DFT results

## V5Cr4Mn (P4/mmm)
r²SCAN results
mean atoms-in-molecules (AIM) charge on V: 0.49 e
mean atoms-in-molecules (AIM) charge on Cr: -0.44 e
mean atoms-in-molecules (AIM) charge on Mn: -0.69 e

## Zr3Co8Al intermetallic (R3m, rhombohedral)
r²SCAN results
mean atoms-in-molecules (AIM) charge on Zr: 1.45 e
mean atoms-in-molecules (AIM) charge on Co: -0.65 e
mean atoms-in-molecules (AIM) charge on Al: 0.84 e

## strontium lanthanum gallium oxide Sr2LaGaO (P4/mmm, tetragonal)
r2SCAN+rVV10 results
mean atoms-in-molecules (AIM) charge on Sr: 1.25 e
mean atoms-in-molecules (AIM) charge on La: 1.26 e
mean atoms-in-molecules (AIM) charge on Ga: -2.26 e
mean atoms-in-molecules (AIM) charge on O: -1.51 e

## YPtAl2 intermetallic (Cmcm, orthorhombic)
r²SCAN results
mean atoms-in-molecules (AIM) charge on Y: 1.67 e
mean atoms-in-molecules (AIM) charge on Pt: -4.01 e
mean atoms-in-molecules (AIM) charge on Al: 1.17 e

## CoGeTeO6 (P-31c)
r2SCAN+U results
mean atoms-in-molecules (AIM) charge on Co: 1.51 e
mean atoms-in-molecules (AIM) charge on Ge: 2.54 e
mean atoms-in-molecules (AIM) charge on Te: 3.43 e
mean atoms-in-molecules (AIM) charge on O: -1.25 e

## LaCu4Al2 (I4/mmm)
r²SCAN results
mean atoms-in-molecules (AIM) charge on La: 1.40 e
mean atoms-in-molecules (AIM) charge on Cu: -0.75 e
mean atoms-in-molecules (AIM) charge on Al: 0.80 e

## Mg2CuIn8 intermetallic (P4/mmm, tetragonal)
r²SCAN results
mean atoms-in-molecules (AIM) charge on Mg: 1.44 e
mean atoms-in-molecules (AIM) charge on Cu: -0.35 e
mean atoms-in-molecules (AIM) charge on In: -0.32 e

## Ag5Al2 (C2/c)
r²SCAN results
mean atoms-in-molecules (AIM) charge on Ag: -0.39 e
mean atoms-in-molecules (AIM) charge on Al: 0.97 e

## Sc3Au2Zn2 (Cmmm)
r²SCAN results
mean atoms-in-molecules (AIM) charge on Sc: 1.55 e
mean atoms-in-molecules (AIM) charge on Au: -1.63 e
mean atoms-in-molecules (AIM) charge on Zn: -0.70 e

## GaKO8Si3 (P-1, triclinic)
r²SCAN results
mean atoms-in-molecules (AIM) charge on K: 0.90 e
mean atoms-in-molecules (AIM) charge on Ga: 2.03 e
mean atoms-in-molecules (AIM) charge on Si: 3.35 e
mean atoms-in-molecules (AIM) charge on O: -1.62 e

## Zn2GaSbO6 (R3)
r²SCAN results
mean atoms-in-molecules (AIM) charge on Zn: 1.36 e
mean atoms-in-molecules (AIM) charge on Ga: 2.04 e
mean atoms-in-molecules (AIM) charge on Sb: 3.06 e
mean atoms-in-molecules (AIM) charge on O: -1.30 e

## rubidium potassium silver bromide Rb2K3AgBr6 (C2/m, monoclinic)
r2SCAN+rVV10 results
mean atoms-in-molecules (AIM) charge on Rb: 0.83 e
mean atoms-in-molecules (AIM) charge on K: 0.84 e
mean atoms-in-molecules (AIM) charge on Ag: 0.55 e
mean atoms-in-molecules (AIM) charge on Br: -0.78 e